Relaxed structures from a DFT study of these cases:
- a Si vacancy with N in place of C beside it near the interface of nitrided SiO2 on the polar faces of 4H-SiC
- a Si vacancy near the interface of nitrided SiO2 on the polar faces of 4H-SiC

They can include metastable forms and reference structures, such as a clean host or a free molecule. Learned potentials proposed many of the starting structures, and made any amorphous part.

A periodic cell (C82H3N14O62Si121, charge -3), relaxed in r2SCAN:
282
Lattice="11.0972 0 0 -0.4268 11.089 0 -0.4669 -0.38 26.8402" pbc="T T T"
C 7.989 0.706 0.543
C 2.026 2.061 0.723
C 3.287 7.294 0.704
C 0.209 7.954 0.693
C 10.13 2.944 0.8
C 6.337 6.525 0.757
N 5.002 1.381 0.916
C 1.215 5.058 0.861
N 8.378 8.792 0.883
N 5.404 9.571 0.867
N 2.448 10.254 0.943
N 10.547 10.976 0.898
N 7.094 3.616 0.955
N 4.192 4.286 0.969
N 9.251 5.833 0.987
Si 9.734 1.138 1.333
Si 5.027 7.861 1.301
Si 10.048 9.295 1.32
Si 7.106 10.009 1.273
Si 1.575 0.326 1.39
Si 6.679 1.91 1.356
Si 3.759 2.589 1.384
Si 0.762 3.335 1.446
Si 8.775 4.146 1.437
Si 5.842 4.781 1.443
Si 2.943 5.517 1.437
Si 8.049 7.083 1.412
Si 1.992 8.557 1.353
Si 4.136 10.765 1.383
Si -0.158 6.255 1.473
C 9.686 1.14 3.219
C 6.711 1.862 3.227
C 4.995 7.779 3.2
C 1.99 8.505 3.238
C 10.129 9.244 3.216
C 7.132 10.036 3.182
C 1.577 0.382 3.263
C 3.712 2.59 3.267
C 0.745 3.333 3.299
C 8.831 4.099 3.285
C 5.857 4.835 3.296
C 2.884 5.568 3.291
C -0.117 6.291 3.306
C 7.978 7.063 3.269
C 4.14 10.743 3.259
Si 6.283 0.149 3.887
Si 3.275 0.87 3.935
Si 0.302 1.601 3.929
Si 8.405 2.364 3.898
Si 5.432 3.094 3.905
Si 2.453 3.834 3.925
Si 10.544 4.568 3.93
Si 7.559 5.337 3.933
Si 4.585 6.067 3.915
Si 1.589 6.789 3.916
Si 9.69 7.54 3.919
Si 6.704 8.305 3.874
Si 3.712 9.012 3.879
Si 0.718 9.75 3.918
Si 8.841 10.493 3.878
C 6.289 0.148 5.769
C 3.271 0.87 5.826
C 0.304 1.604 5.807
C 8.407 2.367 5.754
C 5.44 3.101 5.776
C 2.45 3.841 5.791
C 10.546 4.576 5.791
C 7.558 5.335 5.8
C 4.583 6.07 5.792
C 1.588 6.79 5.788
C 9.688 7.535 5.77
C 6.7 8.291 5.768
C 3.718 9.008 5.767
C 0.727 9.745 5.803
C 8.842 10.486 5.755
Si 6.723 1.87 6.426
Si 3.74 2.608 6.407
Si 0.727 3.34 6.408
Si 8.833 4.085 6.419
Si 5.859 4.831 6.428
Si 2.876 5.568 6.422
Si -0.135 6.313 6.422
Si 7.991 7.062 6.435
Si 5.003 7.793 6.425
Si 2.006 8.513 6.42
Si 7.15 10.011 6.422
Si 4.161 10.738 6.409
Si 1.537 0.358 6.548
Si 9.684 1.115 6.464
Si 10.114 9.264 6.49
C 9.614 1.195 8.233
C 6.694 1.87 8.309
C 3.781 2.652 8.262
C 0.741 3.354 8.26
C 8.836 4.125 8.283
C 5.857 4.837 8.31
C 2.886 5.568 8.294
C -0.111 6.302 8.288
C 7.97 7.061 8.319
C 5.002 7.784 8.31
C 2.025 8.498 8.288
C 10.112 9.162 8.271
C 7.155 10.002 8.301
C 4.218 10.72 8.28
C 1.733 0.403 8.43
Si 2.088 2.167 8.815
Si 10.084 2.793 8.837
Si 8.056 0.649 8.909
Si 5.006 1.377 8.925
Si 7.145 3.597 8.923
Si 4.163 4.345 8.945
Si 1.16 5.096 8.882
Si 9.271 5.829 8.918
Si 6.287 6.558 8.939
Si 0.262 8.073 8.917
Si 8.488 8.812 8.922
Si 5.471 9.502 8.942
Si 2.538 10.194 8.878
Si 3.291 7.286 8.95
Si 1.402 0.335 10.434
C 2.012 2.097 10.658
C 10.088 2.82 10.704
C 1.154 5.114 10.749
C 8.001 0.636 10.829
C 4.974 1.367 10.83
C 7.132 3.599 10.825
C 9.268 5.808 10.828
C 6.269 6.554 10.84
C 0.268 8.053 10.849
C 8.424 8.804 10.841
C 2.397 10.216 10.769
C 4.129 4.315 10.859
C 3.267 7.282 10.863
C 5.393 9.503 10.852
N -0.158 -0.103 11.016
Si 0.718 3.327 11.143
Si 9.738 1.122 11.423
Si 6.7 1.866 11.43
Si 8.869 4.058 11.42
Si 7.995 7.067 11.429
Si 7.116 10.012 11.447
Si 3.653 2.563 11.469
Si 5.854 4.821 11.467
Si 2.834 5.545 11.48
Si -0.128 6.304 11.469
Si 4.975 7.765 11.485
Si 1.959 8.526 11.478
Si 10.129 9.331 11.476
Si 4.077 10.745 11.463
C 0.737 3.306 12.871
C 9.721 1.176 13.329
C 6.674 1.887 13.31
C 8.895 4.055 13.348
C 7.991 7.06 13.307
C 7.104 10.017 13.349
C 3.665 2.6 13.396
C 5.892 4.833 13.387
C 2.818 5.511 13.422
C -0.138 6.26 13.429
C 4.959 7.731 13.416
C 1.95 8.507 13.386
C 10.111 9.314 13.407
C 4.101 10.723 13.376
Si 6.239 0.161 13.939
C 1.554 0.436 13.893
Si 0.383 1.809 13.931
Si 8.412 2.357 13.909
Si 2.196 3.741 13.892
Si -0.371 4.382 13.878
Si 7.652 5.328 13.909
Si 3.663 8.99 13.935
Si 8.816 10.561 13.938
Si 5.405 3.124 13.971
Si 4.542 5.971 14.036
Si 9.675 7.589 13.952
Si 6.691 8.271 13.964
Si 3.265 0.88 14.096
Si 1.552 6.736 14.063
Si 0.71 9.803 14.128
C 0.712 3.376 15.191
H 6.705 8.256 15.449
O 7.919 5.435 15.543
O 8.405 2.201 15.564
O 3.482 8.899 15.572
O 8.586 10.732 15.594
N 6.341 0.41 15.701
O 3.716 0.993 15.711
O 4.553 5.693 15.696
N 9.504 7.737 15.686
N 5.418 3.123 15.752
N 1.618 6.74 15.872
N 0.73 9.345 15.889
Si 7.961 0.756 16.173
Si 5.131 1.487 16.306
H 0.698 3.388 16.282
Si 2.127 8.38 16.297
Si 8.971 6.287 16.423
Si 5.01 4.499 16.708
O 10.321 5.399 16.746
Si -0.62 8.71 16.729
Si 0.595 6.201 17.172
O 6.096 5.166 17.739
O 7.961 0.87 17.767
O 3.909 3.928 17.818
O 8.219 6.744 17.762
O 0.008 7.612 17.776
O 2.613 8.33 17.833
O 5.012 1.558 17.944
O 9.738 9.619 17.87
Si 6.867 6.34 18.517
O 1.152 5.603 18.618
Si 4.022 2.589 18.73
O 5.96 7.677 18.692
O 0.29 0.615 18.808
O 2.554 1.937 18.928
Si 10.006 10.446 19.215
Si 7.636 0.392 19.255
Si 2.478 8.808 19.344
O 6.046 10.34 19.324
O 2.072 10.374 19.352
Si 1.741 0.703 19.526
Si 5.543 8.839 19.734
O 9.016 -0.218 19.808
O 7.415 5.814 19.946
Si 0.674 6.356 20.007
O 3.955 8.774 20.004
O 7.397 1.733 20.132
O 10.129 6.211 20.126
O 1.444 7.806 20.11
O 4.592 2.829 20.225
O -0.383 9.797 20.57
Si 8.789 5.521 20.747
O 8.912 3.89 20.863
O 1.438 0.851 21.133
O 6.237 8.449 21.139
Si 7.902 2.705 21.332
O 1.168 5.634 21.389
Si 5.109 2.619 21.733
Si 0.216 10.681 21.813
O 6.533 3.383 21.899
O 5.428 1.075 22.143
O 8.56 6.131 22.22
O 7.617 10.41 22.165
O 8.633 1.833 22.491
Si 6.611 9.202 22.5
O 10.536 0.078 22.756
O 3.975 3.116 22.758
O 1.263 9.92 22.791
Si 8.976 0.332 23.002
Si 1.271 5.778 22.99
O 5.314 9.816 23.236
O 2.317 6.925 23.437
Si 5.286 0.244 23.528
O 1.822 4.373 23.545
Si 7.721 6.598 23.496
O 7.325 8.152 23.454
O 6.388 5.694 23.661
O -0.118 6.121 23.729
O 3.725 0.229 23.865
Si 3.173 3.661 24.042
Si 2.036 10.368 24.154
O 8.631 0.01 24.565
O 4.574 7.317 24.635
O 6.157 0.869 24.759
O 4.189 4.684 24.771
Si 5.284 5.868 24.823
O 8.628 6.527 24.808
Si 2.98 7.523 24.781
O 2.573 9.062 24.91
O 1.505 0.138 25.115
O 2.64 2.53 25.064
Si 10.12 6.047 25.107
O -0.052 2.158 25.207
O 8.28 2.361 25.336
O 9.98 4.461 25.444
Si 7.612 0.861 25.526
Si 1.42 1.652 25.701
Si 9.737 2.907 25.834
O 2.539 6.71 26.114
O -0.29 7.152 26.11
O 6.112 5.895 26.195
H 0.797 4.675 26.612

A periodic cell (C82H3N14O62Si121, charge -3), relaxed in r2SCAN:
282
Lattice="11.0972 0 0 -0.4268 11.089 0 -0.4669 -0.38 26.8402" pbc="T T T"
C 7.984 0.704 0.542
C 2.022 2.063 0.717
C 3.283 7.293 0.702
C 0.204 7.953 0.692
C 10.124 2.944 0.799
C 6.333 6.522 0.763
N 5 1.381 0.919
C 1.21 5.063 0.863
N 8.37 8.788 0.886
N 5.4 9.568 0.866
N 2.445 10.252 0.938
N 10.539 10.974 0.894
N 7.088 3.613 0.964
N 4.188 4.288 0.969
N 9.244 5.829 1.001
Si 9.726 1.137 1.323
Si 5.021 7.858 1.302
Si 1.99 8.555 1.347
Si 10.041 9.292 1.312
Si 7.099 10.008 1.271
Si 1.572 0.326 1.376
Si 6.675 1.907 1.36
Si 3.755 2.592 1.378
Si 0.759 3.338 1.438
Si 8.769 4.141 1.443
Si 5.836 4.781 1.447
Si 2.939 5.518 1.439
Si 8.043 7.08 1.419
Si 4.134 10.761 1.377
Si -0.164 6.255 1.477
C 1.572 0.381 3.248
C 9.678 1.137 3.212
C 6.707 1.859 3.238
C 4.988 7.777 3.204
C 1.987 8.5 3.231
C 10.12 9.243 3.211
C 7.123 10.032 3.186
C 3.708 2.593 3.259
C 0.74 3.338 3.291
C 8.824 4.092 3.297
C 5.85 4.834 3.3
C 2.878 5.568 3.293
C -0.125 6.293 3.315
C 7.974 7.061 3.282
C 4.136 10.737 3.251
Si 6.271 0.144 3.893
Si 3.279 0.871 3.911
Si 0.296 1.607 3.901
Si 8.402 2.356 3.904
Si 5.424 3.094 3.91
Si 2.449 3.833 3.928
Si 10.54 4.567 3.933
Si 7.55 5.332 3.938
Si 4.576 6.066 3.925
Si 1.586 6.788 3.924
Si 9.685 7.543 3.923
Si 6.693 8.301 3.88
Si 3.704 9.01 3.885
Si 0.717 9.743 3.893
Si 8.832 10.491 3.863
C 6.271 0.142 5.778
C 3.279 0.873 5.788
C 0.294 1.608 5.774
C 8.407 2.354 5.783
C 5.432 3.098 5.779
C 2.443 3.836 5.792
C 10.539 4.577 5.793
C 7.55 5.329 5.805
C 4.573 6.066 5.799
C 1.583 6.79 5.796
C 9.682 7.542 5.795
C 6.687 8.286 5.775
C 3.705 9.007 5.775
C 0.721 9.739 5.772
C 8.829 10.483 5.755
Si 1.571 0.371 6.444
Si 9.688 1.114 6.413
Si 6.7 1.863 6.434
Si 3.727 2.599 6.423
Si 0.726 3.34 6.419
Si 8.829 4.088 6.423
Si 5.843 4.825 6.444
Si 2.868 5.561 6.443
Si -0.132 6.307 6.43
Si 7.973 7.055 6.437
Si 4.984 7.789 6.444
Si 2 8.514 6.444
Si 10.115 9.264 6.432
Si 7.121 10.004 6.428
Si 4.134 10.735 6.438
C 1.568 0.366 8.303
C 9.684 1.109 8.275
C 6.701 1.866 8.308
C 3.742 2.599 8.261
C 0.718 3.347 8.261
C 8.821 4.094 8.281
C 5.838 4.824 8.317
C 2.871 5.558 8.306
C -0.139 6.314 8.291
C 7.973 7.05 8.315
C 4.982 7.784 8.322
C 1.996 8.51 8.307
C 10.114 9.267 8.306
C 7.12 9.998 8.308
C 4.136 10.735 8.301
Si 2.033 2.102 8.925
Si 10.102 2.842 8.872
Si 7.124 3.595 8.95
Si 1.155 5.086 8.919
Si 9.265 5.81 8.944
Si -0.128 -0.1 8.977
Si 7.98 0.635 8.952
Si 4.978 1.365 8.957
Si 4.127 4.305 8.983
Si 6.261 6.551 8.962
Si 3.269 7.286 8.991
Si 0.297 8.035 8.96
Si 8.411 8.78 8.961
Si 5.4 9.51 8.982
Si 2.428 10.233 9.031
C 2.084 2.248 10.661
C 10.099 2.822 10.71
N 10.301 10.928 10.715
C 7.975 0.647 10.838
C 4.983 1.364 10.843
C 7.141 3.599 10.835
C 1.139 5.141 10.769
C 9.271 5.803 10.835
C 6.279 6.552 10.847
C 8.423 8.771 10.847
C 2.533 10.117 10.806
C 4.169 4.32 10.881
C 3.274 7.24 10.885
C 0.277 8.063 10.853
C 5.438 9.494 10.872
Si 0.774 3.312 11.156
Si 9.733 1.119 11.405
Si 6.677 1.869 11.445
Si 8.879 4.054 11.434
Si 7.99 7.051 11.442
Si 3.64 2.564 11.467
Si 5.862 4.826 11.481
Si 2.846 5.524 11.492
Si -0.119 6.316 11.484
Si 4.975 7.763 11.495
Si 2.001 8.557 11.487
Si 10.134 9.336 11.453
Si 7.126 10.002 11.463
Si 4.073 10.723 11.473
C 0.736 3.322 12.885
C 9.749 1.163 13.296
C 6.688 1.886 13.32
C 8.004 7.061 13.312
C 3.679 2.606 13.414
C 8.906 4.056 13.352
C 5.906 4.835 13.397
C 2.827 5.507 13.433
C -0.131 6.27 13.435
C 4.971 7.73 13.424
C 1.963 8.501 13.403
C 10.133 9.336 13.376
C 7.124 10.016 13.357
C 4.122 10.723 13.399
Si 6.251 0.159 13.95
C 1.564 0.446 13.947
Si 0.407 1.813 13.927
Si 8.433 2.351 13.892
Si 2.205 3.74 13.903
Si -0.359 4.388 13.894
Si 7.661 5.327 13.916
Si 9.692 7.602 13.94
Si 3.676 8.994 13.944
Si 8.835 10.563 13.93
Si 5.412 3.125 13.981
Si 4.55 5.971 14.042
Si 6.7 8.271 13.969
Si 3.281 0.884 14.104
Si 1.567 6.739 14.067
Si 0.737 9.813 14.12
C 0.714 3.385 15.206
O 8.45 2.191 15.546
O 7.929 5.443 15.548
H 6.721 8.256 15.454
O 3.503 8.889 15.585
O 8.62 10.733 15.586
N 6.374 0.413 15.712
O 3.746 0.995 15.725
O 4.568 5.693 15.704
N 9.515 7.755 15.676
N 5.45 3.125 15.765
N 1.626 6.735 15.879
N 0.744 9.341 15.889
Si 7.995 0.757 16.168
Si 5.159 1.488 16.314
H 0.7 3.39 16.297
Si 2.139 8.376 16.293
Si 8.979 6.306 16.418
Si 5.028 4.5 16.712
Si -0.604 8.718 16.727
O 10.32 5.411 16.753
Si 0.601 6.205 17.172
O 6.11 5.171 17.747
O 8.002 0.88 17.766
O 3.925 3.93 17.824
O 8.225 6.769 17.756
O 0.01 7.615 17.78
O 2.617 8.324 17.836
O 9.752 9.629 17.869
O 5.038 1.562 17.956
Si 6.876 6.355 18.511
O 1.155 5.607 18.623
Si 4.037 2.59 18.729
O 5.963 7.687 18.688
O 0.289 0.63 18.824
O 2.568 1.939 18.934
Si 7.651 0.397 19.246
Si 10.013 10.452 19.215
Si 2.483 8.813 19.34
O 2.069 10.376 19.346
O 6.055 10.351 19.313
Si 1.748 0.709 19.526
Si 5.547 8.853 19.723
O 9.02 -0.224 19.815
O 7.425 5.834 19.945
Si 0.68 6.366 20.004
O 3.961 8.793 20.003
O 7.41 1.735 20.131
O 10.136 6.225 20.134
O 1.455 7.813 20.118
O 4.598 2.834 20.231
O -0.378 9.799 20.572
Si 8.796 5.53 20.743
O 8.918 3.899 20.858
O 1.453 0.848 21.139
O 6.241 8.463 21.131
Si 7.913 2.711 21.327
O 1.173 5.639 21.388
Si 5.119 2.621 21.732
Si 0.222 10.682 21.81
O 6.544 3.382 21.904
O 5.431 1.075 22.144
O 8.565 6.126 22.224
O 7.613 10.424 22.172
O 8.647 1.844 22.492
Si 6.612 9.209 22.494
O 10.543 0.079 22.758
O 3.991 3.117 22.768
O 1.263 9.916 22.796
Si 8.984 0.341 22.998
Si 1.279 5.782 22.985
O 5.314 9.814 23.238
O 2.326 6.927 23.439
O 7.327 8.158 23.447
Si 5.285 0.242 23.524
O 1.83 4.378 23.544
Si 7.723 6.605 23.492
O 6.39 5.701 23.668
O -0.109 6.122 23.733
O 3.725 0.229 23.868
Si 3.18 3.665 24.042
Si 2.036 10.368 24.153
O 8.639 0.022 24.567
O 4.577 7.322 24.656
O 6.153 0.867 24.76
O 4.191 4.688 24.781
Si 5.287 5.872 24.83
O 8.63 6.537 24.807
Si 2.981 7.526 24.784
O 2.571 9.065 24.918
O 1.505 0.142 25.115
O 2.64 2.537 25.065
Si 10.12 6.052 25.101
O -0.057 2.164 25.207
O 8.269 2.369 25.341
Si 7.608 0.864 25.519
O 9.972 4.467 25.45
Si 1.418 1.657 25.693
Si 9.73 2.912 25.831
O 2.533 6.709 26.115
O -0.293 7.151 26.113
O 6.117 5.892 26.204
H 0.791 4.689 26.614

A periodic cell (C82H3N14O62Si121, charge -2, net moment 1 μB), relaxed in r2SCAN:
282
Lattice="11.0972 0 0 -0.4268 11.089 0 -0.4669 -0.38 26.8402" pbc="T T T"
C 7.984 0.705 0.542
C 2.022 2.063 0.717
C 3.282 7.293 0.699
C 0.204 7.953 0.69
C 10.125 2.944 0.799
C 6.335 6.522 0.761
N 5.001 1.381 0.921
C 1.21 5.062 0.864
N 8.37 8.789 0.887
N 5.401 9.569 0.867
N 2.445 10.253 0.94
N 10.539 10.974 0.896
N 7.089 3.613 0.966
N 4.188 4.288 0.971
N 9.245 5.829 1.003
Si 9.725 1.138 1.317
Si 5.022 7.858 1.295
Si 1.99 8.555 1.342
Si 10.041 9.292 1.306
Si 7.099 10.009 1.265
Si 1.572 0.327 1.371
Si 6.676 1.907 1.355
Si 3.754 2.592 1.373
Si 0.759 3.337 1.434
Si 8.77 4.141 1.438
Si 5.837 4.781 1.442
Si 2.939 5.519 1.435
Si 8.044 7.08 1.414
Si 4.134 10.762 1.372
Si -0.163 6.255 1.473
C 1.572 0.381 3.249
C 9.678 1.137 3.213
C 6.707 1.86 3.238
C 4.988 7.777 3.202
C 1.987 8.501 3.231
C 10.12 9.243 3.211
C 7.124 10.033 3.186
C 3.708 2.594 3.259
C 0.741 3.338 3.292
C 8.825 4.092 3.297
C 5.851 4.834 3.3
C 2.878 5.568 3.293
C -0.124 6.293 3.316
C 7.975 7.061 3.281
C 4.137 10.738 3.251
Si 6.272 0.145 3.887
Si 3.279 0.872 3.905
Si 0.295 1.607 3.896
Si 8.402 2.357 3.898
Si 5.424 3.094 3.905
Si 2.449 3.833 3.922
Si 10.541 4.567 3.929
Si 7.551 5.332 3.932
Si 4.577 6.066 3.918
Si 1.586 6.789 3.918
Si 9.685 7.543 3.917
Si 6.694 8.301 3.873
Si 3.705 9.011 3.877
Si 0.716 9.743 3.886
Si 8.832 10.491 3.857
C 6.272 0.143 5.778
C 3.279 0.874 5.788
C 0.294 1.609 5.775
C 8.408 2.355 5.783
C 5.432 3.098 5.779
C 2.444 3.837 5.793
C 10.541 4.576 5.795
C 7.551 5.328 5.804
C 4.574 6.067 5.797
C 1.583 6.792 5.797
C 9.682 7.541 5.794
C 6.688 8.287 5.773
C 3.706 9.008 5.773
C 0.72 9.739 5.772
C 8.829 10.483 5.755
Si 1.568 0.372 6.427
Si 9.686 1.114 6.407
Si 6.701 1.865 6.428
Si 3.728 2.602 6.416
Si 0.729 3.341 6.414
Si 8.829 4.088 6.418
Si 5.845 4.826 6.436
Si 2.869 5.563 6.434
Si -0.132 6.307 6.424
Si 7.973 7.054 6.431
Si 4.986 7.789 6.434
Si 2.001 8.515 6.432
Si 10.112 9.263 6.424
Si 7.121 10.004 6.42
Si 4.136 10.737 6.424
C 1.559 0.367 8.304
C 9.683 1.108 8.274
C 6.701 1.868 8.307
C 3.743 2.603 8.263
C 0.724 3.345 8.265
C 8.824 4.093 8.281
C 5.84 4.825 8.315
C 2.872 5.562 8.303
C -0.137 6.315 8.29
C 7.973 7.049 8.313
C 4.983 7.785 8.318
C 1.998 8.515 8.309
C 10.111 9.265 8.306
C 7.119 9.999 8.305
C 4.136 10.738 8.3
Si 7.979 0.636 8.949
Si 2.039 2.099 8.91
Si 10.102 2.84 8.87
Si 7.127 3.597 8.947
Si 1.156 5.089 8.912
Si 9.264 5.81 8.941
Si -0.143 -0.106 8.973
Si 4.985 1.373 8.953
Si 4.132 4.314 8.973
Si 6.263 6.551 8.958
Si 3.273 7.287 8.976
Si 0.292 8.034 8.956
Si 8.406 8.777 8.956
Si 5.406 9.508 8.969
Si 2.425 10.248 8.975
C 2.094 2.211 10.666
C 10.1 2.815 10.71
N 10.308 10.921 10.717
C 7.975 0.645 10.837
C 4.991 1.377 10.844
C 7.142 3.603 10.834
C 1.144 5.127 10.765
C 9.269 5.802 10.834
C 6.271 6.554 10.846
C 8.408 8.771 10.845
C 2.547 10.125 10.801
C 4.16 4.331 10.876
C 3.267 7.271 10.877
C 0.267 8.06 10.855
C 5.417 9.498 10.866
Si 0.767 3.299 11.16
Si 9.731 1.113 11.41
Si 6.689 1.877 11.45
Si 8.88 4.053 11.437
Si 7.984 7.048 11.445
Si 3.655 2.575 11.479
Si 5.862 4.828 11.483
Si 2.839 5.534 11.495
Si -0.124 6.302 11.49
Si 4.975 7.765 11.501
Si 1.968 8.533 11.517
Si 10.114 9.331 11.459
Si 7.119 10.006 11.466
Si 4.113 10.754 11.499
C 0.741 3.313 12.886
C 9.75 1.158 13.298
C 6.69 1.888 13.321
C 8.001 7.059 13.311
C 3.682 2.607 13.414
C 8.908 4.053 13.352
C 5.905 4.835 13.396
C 2.825 5.51 13.432
C -0.132 6.265 13.436
C 4.967 7.731 13.424
C 1.958 8.502 13.406
C 10.128 9.333 13.377
C 7.118 10.015 13.356
C 4.125 10.726 13.402
C 1.57 0.438 13.926
Si 0.408 1.807 13.93
Si 8.435 2.349 13.899
Si 2.207 3.738 13.906
Si -0.359 4.381 13.896
Si 7.662 5.325 13.92
Si 9.688 7.598 13.947
Si 8.831 10.56 13.935
Si 6.257 0.163 13.961
Si 5.417 3.127 13.99
Si 4.549 5.969 14.049
Si 6.7 8.269 13.973
Si 3.675 8.993 13.95
Si 3.284 0.887 14.112
Si 1.562 6.734 14.08
Si 0.729 9.81 14.134
C 0.717 3.373 15.206
O 8.453 2.188 15.548
O 7.932 5.44 15.547
H 6.715 8.257 15.457
O 3.492 8.897 15.583
O 8.614 10.731 15.586
N 6.372 0.415 15.715
O 3.745 0.996 15.724
O 4.563 5.691 15.702
N 9.51 7.754 15.676
N 5.449 3.127 15.767
N 1.627 6.739 15.88
N 0.736 9.342 15.889
Si 7.994 0.756 16.18
Si 5.157 1.491 16.323
H 0.702 3.38 16.297
Si 2.134 8.38 16.306
Si 8.981 6.302 16.423
Si 5.027 4.502 16.721
O 10.328 5.409 16.74
Si -0.614 8.72 16.733
Si 0.601 6.205 17.18
O 6.113 5.176 17.743
O 7.997 0.88 17.771
O 3.924 3.93 17.823
O 8.228 6.764 17.758
O 0.009 7.616 17.776
O 2.615 8.327 17.841
O 9.745 9.63 17.87
O 5.035 1.565 17.959
Si 6.879 6.355 18.519
O 1.156 5.607 18.623
Si 4.034 2.592 18.738
O 5.969 7.689 18.687
O 0.295 0.623 18.816
O 2.567 1.938 18.93
Si 10.014 10.452 19.22
Si 7.65 0.398 19.257
O 2.075 10.376 19.35
O 6.055 10.351 19.316
Si 2.486 8.812 19.35
Si 1.749 0.707 19.529
Si 5.551 8.851 19.729
O 9.022 -0.22 19.817
O 7.428 5.83 19.947
Si 0.683 6.36 20.013
O 3.965 8.785 20.005
O 7.409 1.739 20.135
O 10.14 6.22 20.134
O 1.454 7.809 20.118
O 4.597 2.839 20.234
O -0.375 9.798 20.572
Si 8.799 5.529 20.749
O 8.919 3.898 20.865
O 1.451 0.849 21.139
O 6.247 8.46 21.134
Si 7.912 2.713 21.334
O 1.179 5.633 21.392
Si 5.118 2.626 21.738
Si 0.223 10.682 21.813
O 6.543 3.386 21.907
O 5.428 1.079 22.146
O 8.566 6.133 22.225
O 7.615 10.423 22.173
O 8.644 1.844 22.498
Si 6.613 9.209 22.497
O 10.544 0.08 22.759
O 3.988 3.123 22.77
O 1.264 9.916 22.797
Si 8.985 0.341 23
Si 1.282 5.78 22.99
O 5.312 9.815 23.236
O 2.332 6.924 23.44
Si 5.284 0.243 23.524
Si 7.723 6.607 23.494
O 7.326 8.16 23.455
O 1.827 4.377 23.557
O 6.39 5.702 23.668
O -0.107 6.126 23.732
O 3.725 0.229 23.874
Si 3.18 3.666 24.047
Si 2.036 10.366 24.155
O 8.642 0.023 24.57
O 4.579 7.322 24.67
O 6.152 0.867 24.762
O 4.193 4.688 24.788
Si 5.289 5.87 24.831
O 8.629 6.535 24.81
Si 2.982 7.526 24.785
O 2.568 9.062 24.923
O 1.504 0.139 25.119
O 2.644 2.536 25.071
Si 10.121 6.053 25.098
O -0.056 2.164 25.208
O 8.268 2.372 25.344
Si 7.608 0.866 25.514
O 9.976 4.469 25.455
Si 1.419 1.656 25.689
Si 9.731 2.913 25.827
O 2.528 6.707 26.116
O -0.293 7.151 26.114
O 6.123 5.886 26.205
H 0.79 4.688 26.614
